r2SCAN+D4 run on PCl3 (phosphorus trichloride) (space group R-3, rhombohedral) finished: formation enthalpy = -0.84 eV/atom
r2SCAN meta-GGA run on ZB gallium arsenide finished: ion-clamped dielectric constant (r²SCAN) = 11.63; vs measured: electronic permittivity = 10.9 (cubic)
r2SCAN meta-GGA run on FePS (space group P2_1/c, monoclinic) finished: average volume per atom = 13.2 Å³ per atom
linear response in PBEsol run on BiPdTe (space group P-3m1) finished: λ = 0.61